{"formula": "Hg5Mg2S7", "sg": "#160", "case": "+4.5% shear strain between [0001] and [1-100]", "xc": "DFT-PBEsol", "wavenumber of the lowest-lying optical phonon at the Brillouin zone centre (negative if imaginary) [cm^-1]": 14.96}
{"formula": "Ag2In", "sg": "#63", "case": "+0.75% biaxial strain in the (001) plane", "xc": "DFT-HSE06", "wavenumber of the lowest-lying optical phonon at the Brillouin zone centre (negative if imaginary) [cm^-1]": 60.89}
{"formula": "CoRh4", "sg": "#12", "xc": "AM05", "density of states within about 0.4 eV of the Fermi energy [states/eV per atom]": 1.344, "spin polarisation of the electronic states near the Fermi level [%]": -6.73, "maximum site-projected spin moment [Bohr magnetons]": 1.679}
{"formula": "Mn3Si", "sg": "P63/mmc", "case": "on the lattice of Mn3Ge", "xc": "DFT-HSE06", "net spin moment [μ_B/atom]": 3.13}
{"formula": "In2Ir", "sg": "#123", "xc": "DFT-PBEsol", "atomic volume [A^3/atom]": 20.0}
{"formula": "Au2CuSn", "sg": "#160", "case": "-1% biaxial strain in the (10-10) plane", "xc": "SevenNet-0 (machine-learned potential)", "remark": "without LO-TO splitting", "highest optical phonon frequency at Γ [cm^-1]": 172}
{"formula": "FrH2Pt", "sg": "#63", "xc": "PET-MAD-S 1.6 (machine-learned potential)", "formation enthalpy [eV/atom]": -0.39}
{"formula": "Hf2Se6Ti", "sg": "#148", "case": "-1.5% biaxial strain in the (0001) plane", "xc": "HSE06+D3(BJ)", "atomic volume [A^3/atom]": 22.0}